Calculated properties

* WAlN2 in P3m1: MACE-MPA-0 (machine-learned potential) bulk elastic modulus 229 GPa
* LiH in Fm-3m, (110) surface, 9.9 Å film: HSE06 E_vac − E_CBM 0.98 eV
* ThOS in P4/nmm, (100) surface, 9.8 Å film: r2SCAN ionization energy 5.11 eV
* WSSe, N incorporated on the S sublattice in a sheet, 1 in 12: PBEsol lattice parameter a 3.201 Å, b 5.534 Å, thickness d from the bottommost to the topmost atom 3.437 Å, average bond length at the dopant site (3 nearest neighbors) 1.999 Å, relative variation of the area per atom -0.463 %
* Nb3Al8 in C2/m: PBE lattice parameter a 9.525 Å, b 3.830 Å, c-axis length 10.04 Å
* ordered In0.5Al0.5As in R3m, Sn incorporated on the Al sublattice (site 2 of 2), 1 in 8: r2SCAN calculated largest energy gap near the Fermi level 0.328 eV, calculated occupied-unoccupied gap 0.000 eV
* AlGa2B3N6 in Cm, (010) surface, 12.9 Å film: HSE03 (remark: doubtful: the cells may differ in a second way, such as a distortion that only some of them made, so their differences needn't come from the stated change) ionization energy 5.43 eV
* ordered WS1.25Se0.25Te0.5 in Cm, Ta incorporated on the W sublattice (site 2 of 4), 12.5% Ta: rev-vdW-DF2 calculated largest energy gap near the Fermi level 0.410 eV, calculated occupied-unoccupied gap 0.000 eV
* Zr2Se3Te in Cm: PBE+D3(BJ) lattice parameter a 14.06 Å, b 3.759 Å, c-axis length 6.538 Å, density ρ 5.928 g/cm³, nearest-neighbor distance averaged over all atoms 2.712 Å, lattice angle β of the conventional cell 117.5 deg
* PbSb2Te4 in R-3m: rev-vdW-DF2 calculated Eg 0.17 eV
* RbSn3 in P63/mmc: PET-MAD-S 1.6 (machine-learned potential) atomic volume 37.1 Å3/atom
* TiCrC2 in R-3m: MACE-MPA-0 (machine-learned potential) ΔHf -0.47 eV/atom
* Heusler TiFe2Sn, neutral Fe-on-Sn antisite defect, 32-atom cell: PBEsol (remark: doubtful: the moment doesn't fit the electron count, so bands are partly filled on this k-mesh) total spin moment per cell 4.213 μB, largest local magnetic moment (spin contribution) 2.828 μB
* Nb2MoN3 in Cmcm, neutral C at an interstitial site, 36-atom cell, from the pure elements: r2SCAN ΔEf 4.46 eV
* Hf3Zr2N5 in R-3m, neutral Hf vacancy (site 1 of 2), 40-atom cell: PBEsol average DOS within approximately ±0.4 eV of the Fermi level 0.280 states/eV per atom
* CaZnO2 in P3m1, Ag incorporated on the Ca sublattice (site 1 of 3), 1 in 12: HSE06 calculated largest energy gap near the Fermi level 2.013 eV, calculated occupied-unoccupied gap 0.000 eV, total spin moment per cell 1 μB, largest local magnetic moment (spin contribution) 0.303 μB